DFT results

Q: What does PBEsol+D3 give for Bi_Si in AgCuCdSiTe₄ (I4̄) (1 in every 5 substituted) (remark: doubtful)?
A: The total magnetization of the cell is 0.104 Bohr magnetons and the max. atomic spin moment ms is 0.007 Bohr magnetons.

Task: estimate the DFT (PBEsol) result for Sb_Zn in copper zinc silicon selenide (Cu₂ZnSiSe₄) (Pmn2₁) (1 in every 4 substituted) (remark: doubtful: the moment doesn't fit the electron count, so bands are partly filled on this k-mesh).
Answer: total magnetization of the cell 0.556 Bohr magnetons and max. atomic spin moment ms 0.147 Bohr magnetons